Calculated properties

DFT (r2SCAN) run on Y4RuPd3 (P4/mmm, no. 123) finished: plasma frequency = 4.98 eV, rms Fermi velocity = 6.83 ×10⁵ m/s, resistivity times mean free path = 14.1 ×10⁻¹⁶ Ω m², lowest plasma frequency = 4.62 eV, highest plasma frequency = 5.62 eV, resistivity times mean free path along best axis = 11.4 ×10⁻¹⁶ Ω m²
DFT (r2SCAN) run on SrAu4Al2 (I4/mmm) finished: plasma frequency = 5.47 eV, rms Fermi velocity = 8.44 ×10⁵ m/s, resistivity times mean free path = 14.6 ×10⁻¹⁶ Ω m², lowest plasma frequency = 4.90 eV, highest plasma frequency = 5.73 eV, resistivity times mean free path along best axis = 13.0 ×10⁻¹⁶ Ω m²
DFT (r2SCAN) run on CrMn6Al5 (Cmmm, no. 65) finished: plasma frequency = 2.65 eV, rms Fermi velocity = 2.75 ×10⁵ m/s, resistivity times mean free path = 21.7 ×10⁻¹⁶ Ω m², lowest plasma frequency = 2.06 eV, highest plasma frequency = 3.08 eV, resistivity times mean free path along best axis = 18.3 ×10⁻¹⁶ Ω m²
DFT (r2SCAN) run on La2MgIn (Pmmm, no. 47) finished: plasma frequency = 2.93 eV, rms Fermi velocity = 3.48 ×10⁵ m/s, resistivity times mean free path = 22.1 ×10⁻¹⁶ Ω m², lowest plasma frequency = 2.67 eV, highest plasma frequency = 3.17 eV, resistivity times mean free path along best axis = 19.3 ×10⁻¹⁶ Ω m²
DFT (r2SCAN) run on AuZn2Ga8 (C2/m, no. 12) finished: plasma frequency = 5.57 eV, rms Fermi velocity = 8.87 ×10⁵ m/s, resistivity times mean free path = 15.2 ×10⁻¹⁶ Ω m², lowest plasma frequency = 4.69 eV, highest plasma frequency = 6.54 eV, resistivity times mean free path along best axis = 11.4 ×10⁻¹⁶ Ω m²
DFT (r2SCAN) run on NiIr4CuGa2 (P4/mmm, no. 123) finished: plasma frequency = 5.37 eV, rms Fermi velocity = 5.81 ×10⁵ m/s, resistivity times mean free path = 11.5 ×10⁻¹⁶ Ω m², lowest plasma frequency = 5.15 eV, highest plasma frequency = 5.47 eV, resistivity times mean free path along best axis = 10.8 ×10⁻¹⁶ Ω m²
DFT (r2SCAN) run on ZrRh2Ir (P4/mmm, no. 123) finished: plasma frequency = 6.22 eV, rms Fermi velocity = 5.60 ×10⁵ m/s, resistivity times mean free path = 7.59 ×10⁻¹⁶ Ω m², lowest plasma frequency = 6.01 eV, highest plasma frequency = 6.63 eV, resistivity times mean free path along best axis = 6.85 ×10⁻¹⁶ Ω m²
DFT (r2SCAN) run on Sc6CoPt5 (Cmmm, no. 65) finished: plasma frequency = 4.50 eV, rms Fermi velocity = 5.59 ×10⁵ m/s, resistivity times mean free path = 14.8 ×10⁻¹⁶ Ω m², lowest plasma frequency = 3.96 eV, highest plasma frequency = 5.20 eV, resistivity times mean free path along best axis = 11.2 ×10⁻¹⁶ Ω m²
DFT (r2SCAN) run on YCuAg (P21/c, no. 14) finished: plasma frequency = 3.06 eV, rms Fermi velocity = 3.17 ×10⁵ m/s, resistivity times mean free path = 18.6 ×10⁻¹⁶ Ω m², lowest plasma frequency = 2.89 eV, highest plasma frequency = 3.18 eV, resistivity times mean free path along best axis = 16.7 ×10⁻¹⁶ Ω m²
DFT (r2SCAN) run on Zr3Mn2 (C2/c, no. 15) finished: plasma frequency = 2.39 eV, rms Fermi velocity = 2.08 ×10⁵ m/s, resistivity times mean free path = 19.4 ×10⁻¹⁶ Ω m², lowest plasma frequency = 2.09 eV, highest plasma frequency = 2.55 eV, resistivity times mean free path along best axis = 17.5 ×10⁻¹⁶ Ω m²
DFT (r2SCAN) run on AgHg6F12 (R-3) finished: plasma frequency = 2.39 eV, rms Fermi velocity = 6.76 ×10⁵ m/s, resistivity times mean free path = 59.6 ×10⁻¹⁶ Ω m², lowest plasma frequency = 2.36 eV, highest plasma frequency = 2.41 eV, resistivity times mean free path along best axis = 59.4 ×10⁻¹⁶ Ω m²
DFT (r2SCAN) run on Ba2PtAu3Ge4 (P-4m2, no. 115) finished: plasma frequency = 4.59 eV, rms Fermi velocity = 6.01 ×10⁵ m/s, resistivity times mean free path = 15.2 ×10⁻¹⁶ Ω m², lowest plasma frequency = 2.82 eV, highest plasma frequency = 5.26 eV, resistivity times mean free path along best axis = 11.5 ×10⁻¹⁶ Ω m²
DFT (r2SCAN) run on MgZn2Ga5 (Immm, no. 71) finished: plasma frequency = 6.56 eV, rms Fermi velocity = 10.2 ×10⁵ m/s, resistivity times mean free path = 12.4 ×10⁻¹⁶ Ω m², lowest plasma frequency = 5.97 eV, highest plasma frequency = 7.09 eV, resistivity times mean free path along best axis = 11.4 ×10⁻¹⁶ Ω m²
DFT (r2SCAN) run on TiTaMo2 (Fm-3m) finished: plasma frequency = 7.83 eV, rms Fermi velocity = 5.63 ×10⁵ m/s, resistivity times mean free path = 4.99 ×10⁻¹⁶ Ω m²
DFT (r2SCAN) run on SrSc4 (I4/mmm) finished: plasma frequency = 1.79 eV, rms Fermi velocity = 2.89 ×10⁵ m/s, resistivity times mean free path = 46.1 ×10⁻¹⁶ Ω m², lowest plasma frequency = 0.36 eV, highest plasma frequency = 2.18 eV, resistivity times mean free path along best axis = 31.1 ×10⁻¹⁶ Ω m²
DFT (r2SCAN) run on MgHf2Cu6 (P6/mmm, no. 191) finished: plasma frequency = 4.78 eV, rms Fermi velocity = 4.78 ×10⁵ m/s, resistivity times mean free path = 11.2 ×10⁻¹⁶ Ω m², lowest plasma frequency = 4.17 eV, highest plasma frequency = 5.80 eV, resistivity times mean free path along best axis = 7.62 ×10⁻¹⁶ Ω m²